- the reaction Cu(P(CH3)3)(Cp)* → Cu(Cp)* + P(CH3)3* on Al-terminated θ-CuAl2(001) precovered with 2.7 CH3CH(CH2)CH3 per nm², 1.83 nm² cell: rev-vdW-DF2 (remark: this method missed its lab check on clean surfaces' barriers; the surface itself rearranges; a bond is so stretched that an adsorbate may be little more than its pieces; the layer rearranges into a higher form than its reference, and a lower one may exist; the search may have missed a lower arrangement of the layer) reaction barrier measured from the adsorbed reactant 0.35 eV
- reaction Ir(C2H4)2(acac)* → Ir(C2H4)2* + acac* on Ir(111) precovered with 5.6 NH per nm², 1.61 nm² cell, acac: acetylacetonate: r2SCAN+rVV10//rev-vdW-DF2 (remark: the same calculation in rev-vdW-DF2 missed its lab check on clean surfaces' barriers; the layer has a lower arrangement that the search missed; the search may have missed a lower arrangement of the layer) reaction barrier measured from the adsorbed reactant 0.55 eV, energy of the activated complex relative to the reactant in the gas phase -1.49 eV, E<sub>TS</sub>(covered) − E<sub>TS</sub>(clean), both relative to the gas phase 1.10 eV
- Rh–ring bond cleavage in adsorbed Rh(cyclo[C(CHCH<sub>3</sub>)CHCHCHCH]) on Rh(100), giving Rh* and cyclo[C(CHCH<sub>3</sub>)CHCHCHCH]*: rev-vdW-DF2 (remark: this method missed its lab check; an adsorbate's ring lies on the surface, and has nearly left its metal; DFT didn't follow the whole path) reaction barrier measured from the adsorbed reactant 0.61 eV
- HCOOH* → COOH* + H* on Mo(110) precovered with 10.7 CO/nm², 1.12 nm² cell: r2SCAN+rVV10//rev-vdW-DF2 (remark: the same calculation in rev-vdW-DF2 missed its lab check on clean surfaces' barriers; the barrier may be too high, as the path starts above the reactants' lowest state) reaction barrier measured from the adsorbed reactant 0.87 eV, reverse E<sub>a</sub> relative to isolated adsorbed products 1.45 eV, E<sub>TS</sub>(covered) − E<sub>TS</sub>(clean), both relative to the gas phase 1.39 eV
- reaction RuCp2* → Ru(cyclo[CCHCHCHCH])(Cp)* + H* on Al-terminated RuAl(100) precovered with 2.5 (Cp) per nm², 1.61 nm² cell: rev-vdW-DF2 (remark: this method missed its lab check on clean surfaces' barriers; the saddle has no imaginary mode on a rigid slab; the barrier may be too low, as DFT didn't follow the whole path; DFT didn't follow the whole path) reaction barrier measured from the adsorbed reactant 1.52 eV, energy of the activated complex relative to the reactant in the gas phase 0.88 eV
- elementary step Rh(CH<sub>2</sub>CHCH<sub>2</sub>)(CO)<sub>2</sub>* → Rh(CO)<sub>2</sub>* + CH<sub>2</sub>CHCH<sub>2</sub>* over the Al/Rh termination of RhAl(110) after deposition of 15.8 Al atoms per nm², 1.01 nm² cell: optB88-vdW//rev-vdW-DF2 (remark: the same calculation in rev-vdW-DF2 missed its lab check on clean surfaces' barriers; the surface itself rearranges; DFT didn't follow the whole path; the saddle is mainly another motion than the bond's breaking) reaction barrier measured from the adsorbed reactant 0.31 eV, energy of the activated complex relative to the reactant in the gas phase -1.96 eV
- transfer of one iodine atom from SiI<sub>3</sub>* to the surface, leaving SiI<sub>2</sub>*, on O-modified CoSi(100) (Co/Si-terminated, 7.7 preadsorbed O/nm²), 1.17 nm² cell: r2SCAN+rVV10//rev-vdW-DF2 (remark: the same calculation in rev-vdW-DF2 missed its lab check on clean surfaces' barriers; the surface itself rearranges; the energy of spin polarization is rev-vdW-DF2's; the layer rearranges into a lower form than its reference; the layer has a lower arrangement that the search missed; the saddle has no imaginary mode on a rigid slab; counts from the reactant's rearranged layer; the slab's lower magnetic state isn't used) reaction barrier measured from the adsorbed reactant 0.24 eV
- the reaction AlI3* → AlI2* + I* on Al-terminated Al3Ti(110) precovered with 8.6 Br per nm², 1.4 nm² cell: optB88-vdW//rev-vdW-DF2 (remark: the same calculation in rev-vdW-DF2 missed its lab check on clean surfaces' barriers; the surface itself rearranges; the layer rearranges into a lower form than its reference; an adsorbed state may be short-lived; it may split as it lands; the layer has a lower arrangement that the search missed; counts from the reactant's rearranged layer; the top may be too high, as its layer is in a higher form than the reactant's; may include a further rebuilding of the surface) reaction barrier measured from the adsorbed reactant 1.64 eV